Computed values

| compound | space group | system | functional | remark | result |
|---|---|---|---|---|---|
| SnMgSe2 | Pmmn, No. 59 | - | rev-vdW-DF2 | - | atomic volume 28.3 Å³/atom |
| NbWPtCu | Pmm2 | at 16 GPa | HSE06 | - | atomic volume 14.1 Å³/atom |
| ordered ZnS0.5Se0.25Te0.25 | Aem2, No. 39 | - | r2SCAN | - | E_f -0.81 eV atom⁻¹ |
| K4HF3 | Pm-3m, No. 221 | - | PBEsol | - | effective mass of electrons 0.92 m_e |
| Ag5Li3 | P4/mmm, No. 123 | at 3 GPa | HSE06 | - | calculated energy band gap 0.00 eV |
| K2CaPbBr6 | Fm-3m, No. 225 | - | HSE06 | - | effective mass of electrons 0.43 m_e |
| C12H16Cl2AgN4O8 | P-1, No. 2 | - | r²SCAN+D3(BJ) | - | E_f -0.13 eV atom⁻¹ |
| Rb2AuRhF6 | Fm-3m, No. 225 | on the lattice of Rb2AgRhF6 | r2SCAN | - | effective mass of electrons 0.70 m_e |
| WV3O8 | Cmmm, No. 65 | - | LDA | - | mean density of states in a window of roughly ±0.4 eV centred on EF 0.527 states/eV per atom; spin polarization P close to the Fermi level 60.64 %; max. atomic spin moment ms 1.494 μB |
| Zr4Fe7Ge6 | Im-3m, No. 229 | - | SOGGA11 | doubtful | magnetic moment per atom 0.28 Bohr magnetons per atom |
| Sc3Cu4 | I4/mmm, No. 139 | +1.6% biaxial strain in the (001) plane, other dimensions held | PBEsol | - | calculated energy band gap 0.00 eV |
| Mo3Pt5 | P4/mmm, No. 123 | - | PBEsol | - | E_f -0.34 eV atom⁻¹ |
| Mn2NiO8 | P-3, No. 147 | spins 120° spiral | LDA+U | - | calculated energy band gap 1.35 eV |
| C7H3F2As | P2_1/m, No. 11 | - | rVV10 | - | effective mass of electrons 2.62 m_e |
| Ti3Co2Ni | C2/c | -1.5% uniaxial strain along [001] | PBEsol | - | mean density of states in a window of roughly ±0.4 eV centred on EF 0.723 states/eV per atom; elastic strain energy 2.087 meV atom⁻¹; tension-positive uniaxial stress -3.174 GPa |
| W2S3Se | R3m | -1.2% biaxial strain in the (0001) plane | GFN1-xTB (tight binding) | - | calculated energy band gap 1.47 eV |
| FeRuPtAu5 | Pmm2, No. 25 | - | PBEsol | - | atomic volume 15.7 Å³/atom |
| ordered GeSe0.25Te0.75 | Pmc2_1, No. 26 | - | evGW0@r²SCAN | - | calculated direct band gap 0.539 eV |
| ordered Sn0.5Ge1.5Pb3 | R3m, No. 160 | - | LDA | - | mean density of states in a window of roughly ±0.2 eV centred on EF 0.187 states/eV per atom |
| Ag5In2 | Cccm, No. 66 | - | r2SCAN | - | mean density of states in a window of roughly ±0.4 eV centred on EF 0.303 states/eV per atom |
| Hf2PdSi2 | C2/m | - | PBEsol+DMFT | - | maximum dynamically screened moment of a d shell in the paramagnetic state 0.000 μB; max. d-shell μ_inst 0.785 μB; quasiparticle mass enhancement 1.003 |
| ordered MgGeP1.5As0.5 | Pm, No. 6 | -1% uniaxial strain along [001] | r2SCAN | - | elastic strain energy 0.564 meV atom⁻¹; tension-positive uniaxial stress -0.779 GPa |
| Mn2AlGaN | P4/mmm, No. 123 | - | HSE06 | - | calculated energy band gap 0.00 eV |
| ordered Ba0.25Ca0.75S | Cmmm, No. 65 | - | HSE06 | - | density 3.127 g cm⁻³; average nearest-neighbor distance 2.895 angstrom; a 8.353 angstrom; b-axis lattice constant 11.79 angstrom; unit-cell edge length c 4.161 angstrom; avg. NN distance at the Ba site (6 neighbors) 3.055 angstrom |